Calculated properties

According to r2SCAN, Mo4SnBa3O16 (space group C2) has a hole self-trapping energy of 1.22 eV and a depth of the self-trapped hole's level of 2.55 eV.
At the r2SCAN level, Sr3Al2Si3O12 (space group Ia-3d) shows a hole self-trapping energy of 0.85 eV and a depth of the self-trapped hole's level of 2.31 eV.
According to r2SCAN, strontium oxyorthosilicate (space group P4/ncc) has a hole self-trapping energy of 0.78 eV and a depth of the self-trapped hole's level of 1.91 eV.
At the r2SCAN level, CaK4Si2S6 (space group C2) shows a hole self-trapping energy of 0.53 eV and a depth of the self-trapped hole's level of 1.31 eV.
According to r2SCAN, V3Ca5O13 (space group P-6) has a hole self-trapping energy of 1.28 eV and a depth of the self-trapped hole's level of 2.35 eV.
At the r2SCAN level, A-lanthanum sesquioxide shows a hole self-trapping energy of 0.50 eV and a depth of the self-trapped hole's level of 1.41 eV.
According to r²SCAN+rVV10, cesium vanadium trioxide (space group Pbcm) has a hole self-trapping energy of 0.62 eV and a depth of the self-trapped hole's level of 1.49 eV.
According to r2SCAN, Ba10As6O26 (space group P-3) has a hole self-trapping energy of 1.37 eV, a depth of the self-trapped hole's level of 2.66 eV and a depth of the level of a hole self-trapped on O of 2.66 eV.